{"formula": "thermal ALD of CoSi₂ on Co/Si-terminated CoSi₂(110) using Co₂(CO)₈ and then SiH₂Cl₂", "case": "doses: 10 Pa for 2 s then 100 Pa for 10 s, with 5 s purges", "xc": "a mean-field microkinetic model on optB88-vdW//rev-vdW-DF2 (worse than guessing on published processes)", "remark": "this model missed its lab check; growth from the precursor alone may be false; the model has no sink for the precursor's carbon, so any that stays limits growth; some by-products' volatility is assumed; saturation is unsure, as dense layers rebuild the surface; unlimited, CVD-like growth from an endless supply of gas, with solid C favoured; the amount may depend on the film's assumed reach", "net Co GPC at 200 °C [atoms/nm²]": 30, "net Si GPC at 200 °C [atoms/nm²]": 60}